Computed values

Compound	Space group	Case	Method	Electron affinity [eV]	measured
AlSb	F-43m	(110) surface, 6.6 Å film	DFT (PBE)	4.84	electron affinity = 3.65 eV (single crystal, (110) face, photoelectric threshold minus gap)